H₂/(2×2)-O/Ir(111) with a quarter monolayer of fcc-site O, coverage 0.98 per nm², reacted: split into 2 × H (on Ir), 1 H-H bond opened; RPBE; shortest bond from adsorbate H to surface Ir 1.59 Å